DFT results

La₅CoAu₂ in Pbam, orthorhombic; DFT-r2SCAN; N(E) within ~0.4 eV of E_F 0.982 states/eV per atom
SrPdPO5 in C2/c, Ir substituting for Pd, 1 in 4; DFT-PBEsol; N(E) within ~0.4 eV of E_F 0.115 states/eV per atom; spin polarization near E_F 1.27 %
AcMoGeO₆ in P312, trigonal, neutral Mo self-interstitial, 27 atoms per supercell; TM; N(E) within ~0.4 eV of E_F 0.345 states/eV per atom; spin polarization near E_F 17.34 %; net μ_spin per cell 5.872 μB; largest local spin magnetic moment μ_spin 1.345 μB
ScTi₅N₆ in C2/m, monoclinic, S-for-N substitution (site 2 of 2), on 1 of 24 sublattice sites; DFT-HSE06; N(E) within ~0.4 eV of E_F 0.294 states/eV per atom
Ba3Cu3Si2 in R-3m, neutral H interstitial, 32-atom cell; DFT-HSE06; N(E) within ~0.4 eV of E_F 0.318 states/eV per atom
Sc5ZrP6 in C2/m; r²SCAN+SOC; N(E) within ~0.4 eV of E_F 0.180 states/eV per atom
Ni₃Cu in P4/mmm, tetragonal, Ag-for-Cu substitution, on 1 of 8 sublattice sites; DFT (LDA); N(E) within ~0.4 eV of E_F 1.341 states/eV per atom; spin polarization near E_F -51.05 %; net μ_spin per cell 12.47 μB; largest local spin magnetic moment μ_spin 0.576 μB
BaCaZn2Ge2 in P-3m1, neutral Ca vacancy, 24-atom cell; DFT (LDA); N(E) within ~0.4 eV of E_F 0.440 states/eV per atom